[RPBE//rev-vdW-DF2] Al(CH3)2Cl/Mo(110) adsorption system (remark: the same calculation in rev-vdW-DF2 missed its lab check on binding energies; some starts fell apart, so it may be short-lived): harmonic free energy of adsorption at 10 Pa (200 °C) = 0.60 eV, harmonic free energy of adsorption at 10 Pa (300 °C) = 0.88 eV, harmonic free energy of adsorption at 10 Pa (400 °C) = 1.17 eV